Computed values

compound, symmetry, case, theory, result
CoAl3, Pm-3m, +3% uniaxial strain along [111], GGA-PBEsol, calculated E_g 0.00 eV
Bi₂Sn₂Ni₃, Cm, uniaxial [100] strain of +1%, r2SCAN+rVV10, "near-Fermi-level density of states (DOS, window half-width ≈ 0.2 eV) 0.410 states/eV per atom"
B6N5P, P-62m, -, rev-vdW-DF2, calculated smallest direct gap 1.116 eV
WS2, P63/mmc, +4.5% shear strain between [11-20] and [0001], PET-OMat-S+D3(BJ) (machine-learned potential), energy relative to the unstrained structure 1.373 meV/atom; tangential stress 0.496 GPa